formula, case, method, remark, result
"GaP:Si (F-43m, N_Si = 3.9×10²⁰ cm⁻³, 1.56% of P sites)", "periodic dopants in the neutral charge state, lattice vectors of the r2SCAN-relaxed undoped host, spin-orbit effects omitted", LAK on r²SCAN geometries, not checked against measurements, "change in VBM energy due to doping, with the host atom cores as reference 0.127 eV; unfolded weight at the valence band edge E_v 82 %; Si character at the top of the valence band 5.8 %; doping-induced conduction band edge shift (aligned at the host cores) 0.022 eV; band-unfolding weight of the CBM state 99 %; percentage contribution of silicon to the conduction band minimum (CBM) 0.3 %"
"Sn-doped γ-InSe (space group R3m), 6.25% Sn on the In sublattice, 1.1×10²¹ cm⁻³", "layered bulk, q = 0 dopants in a periodic supercell, site adjacent to 3 Se and 1 In on the +z side of its layer, cell fixed at the host r2SCAN+rVV10 lattice, dopant site 3m, spin-orbit coupling not included", r²SCAN on r²SCAN+rVV10 geometries, "not checked against measurements; another form is close in energy, and other methods may prefer it; its carriers are neither clearly free nor bound", "change in VBM energy due to doping, with the host atom cores as reference -0.052 eV; unfolded weight at the valence band edge E_v 98 %; Sn character at the top of the valence band 1.4 %"
"MgZnO₂:Ga (space group Pmc2₁) with Ga substituting 6.25% of Mg, [Ga_Mg] = 1.3×10²¹ cm⁻³", "ordered alloy, periodically repeated neutral dopants, lattice constants fixed at the undoped r2SCAN values, no SOC", HSE06 on r²SCAN geometries, not checked against measurements, "change in VBM energy due to doping, with the host atom cores as reference -0.047 eV; unfolded weight at the valence band edge E_v 97 %; Ga character at the top of the valence band 0.2 %; doping-induced conduction band edge shift (aligned at the host cores) -0.305 eV; band-unfolding weight of the CBM state 97 %; percentage contribution of gallium to the conduction band minimum (CBM) 3.7 %"
"AlSb:Cd (F-43m, N_Cd = 5.4×10²⁰ cm⁻³, 3.12% of Al sites)", "periodic dopant array, charge state q = 0, cell fixed to the undoped r2SCAN+rVV10 lattice, no SOC", HSE06 on r²SCAN geometries, not checked against measurements, "change in VBM energy due to doping, with the host atom cores as reference 0.122 eV; unfolded weight at the valence band edge E_v 92 %; Cd character at the top of the valence band 2.3 %; doping-induced conduction band edge shift (aligned at the host cores) 0.046 eV; band-unfolding weight of the CBM state 98 %; percentage contribution of cadmium to the conduction band minimum (CBM) 0.8 %"